Computed values

BaSrMg4Cu2In2 (P4mm) (1 + 1 superlattice) was studied in MACE-MPA-0 (machine-learned potential), where its shear modulus (Hill average) equals 14.09 GPa, its Young's modulus (Hill average) equals 37.02 GPa, its Poisson's ratio (Hill average) equals 0.314, its longitudinal speed of sound in a polycrystal equals 3.491 km/s, its transverse speed of sound in a polycrystal equals 1.820 km/s and its elastic Debye temperature equals 203.3 K.
Within r²SCAN, CdHgSe2 (P-4m2) (SL with (m, n) = (2, 2)) is found to have a shear modulus (Hill average) of 14.23 GPa, a Young's modulus (Hill average) of 39.06 GPa, a Poisson's ratio (Hill average) of 0.373, a longitudinal speed of sound in a polycrystal of 3.240 km/s, a transverse speed of sound in a polycrystal of 1.460 km/s and an elastic Debye temperature of 159.0 K.
Co4PdPtNi6 (P3m1) (1 + 1 superlattice) was studied in PET-OMat-S (machine-learned potential), where its shear modulus (Hill average) equals 92.60 GPa, its Young's modulus (Hill average) equals 239.0 GPa, its elastic constant C11 equals 349.2 GPa, its elastic constant C12 equals 134.5 GPa, its elastic constant C13 equals 98.33 GPa and its elastic constant C33 equals 350.3 GPa.
Within r²SCAN, Cd2SeS (P3m1) (SL with (m, n) = (2, 2)) is found to have a shear modulus (Hill average) of 15.65 GPa, a Young's modulus (Hill average) of 42.93 GPa, a Poisson's ratio (Hill average) of 0.372, a longitudinal speed of sound in a polycrystal of 3.867 km/s, a transverse speed of sound in a polycrystal of 1.746 km/s and an elastic Debye temperature of 195.0 K.
Within PET-OMAD-S (machine-learned potential), NaAgCdS2 (P3m1) is found to have a shear modulus (Hill average) of 14.73 GPa, a Young's modulus (Hill average) of 39.06 GPa, an elastic constant C11 of 76.82 GPa, an elastic constant C12 of 39.50 GPa, an elastic constant C13 of 19.30 GPa and an elastic constant C33 of 45.80 GPa.
Ba3Ca3S5 (C2/m) (SL with (m, n) = (2, 2)) was studied in PET-OMAD-S (machine-learned potential), where its shear modulus (Hill average) equals 28.34 GPa, its Young's modulus (Hill average) equals 69.89 GPa, its Poisson's ratio (Hill average) equals 0.233, its longitudinal speed of sound in a polycrystal equals 4.745 km/s, its transverse speed of sound in a polycrystal equals 2.800 km/s and its elastic Debye temperature equals 300.9 K.
MnPd2Pt2Ni3 (P4/nmm) (SL with (m, n) = (2, 2)) was studied in PET-OMat-S (machine-learned potential), where its shear modulus (Hill average) equals 70.17 GPa, its Young's modulus (Hill average) equals 183.1 GPa, its Poisson's ratio (Hill average) equals 0.305, its longitudinal speed of sound in a polycrystal equals 4.427 km/s, its transverse speed of sound in a polycrystal equals 2.346 km/s and its elastic Debye temperature equals 327.2 K.
gamma-titanium aluminide was studied in PET-OMat-S (machine-learned potential), where its shear modulus (Hill average) equals 62.18 GPa, its Young's modulus (Hill average) equals 157.0 GPa, its elastic constant C11 equals 181.2 GPa, its elastic constant C12 equals 62.26 GPa, its elastic constant C13 equals 90.26 GPa and its elastic constant C33 equals 144.7 GPa. As measured, TiAl (γ, P4/mmm) has a shear modulus of 75.7 GPa (298 K) and a Young's modulus of 170 GPa (298 K, approximate).